| crystal | space group | case | functional | remark | result |
|---|---|---|---|---|---|
| 4H-SiC | P63mc | S on C's site next to interstitial N, on the hexagonal site of C, net spin 1 μB at charge 0 and 0 μB at charge -1, in a metastable form at charge -1 | HSE06 + one-dimensional multiphonon theory | one charge is never the lowest (negative U); one charge would lose its carrier to a band; such values missed their lab check badly, and real capture can be far faster | direct nonradiative multiphonon electron capture cross section at T = 300 K, initial charge state 0 3.4e-15 cm²; direct nonradiative multiphonon electron capture cross section at T = 150 K, initial charge state 0 2.5e-15 cm²; direct nonradiative multiphonon electron capture cross section at T = 450 K, initial charge state 0 4.4e-15 cm²; electron capture coefficient Cn at 300 K by direct multiphonon capture, initial charge state 0 6.7e-08 cm³/s; thermal activation energy of σn near 300 K, electron capture at q = 0 0.02 eV |
| baddeleyite-type hafnium oxide | - | Ti_Hf–Nᵢ center, N↑ − N↓ equivalent to 0 μB at q = +3 and 1 μB at q = +2, higher-lying local minimum at q = +2 | HSE06 + one-dimensional multiphonon theory | it has rearranged away from the named sites; from an extrapolated curve; other routes probably dominate; depends on where the coupling is taken; such values missed their lab check badly, and real capture can be far faster | direct nonradiative multiphonon electron capture cross section at T = 300 K, initial charge state +3 6.9e-20 cm²; direct nonradiative multiphonon electron capture cross section at T = 150 K, initial charge state +3 3.2e-20 cm²; direct nonradiative multiphonon electron capture cross section at T = 450 K, initial charge state +3 2.4e-19 cm²; electron capture coefficient Cn at 300 K by direct multiphonon capture, initial charge state +3 6.5e-13 cm³/s; thermal activation energy of σn near 300 K, electron capture at q = +3 0.06 eV |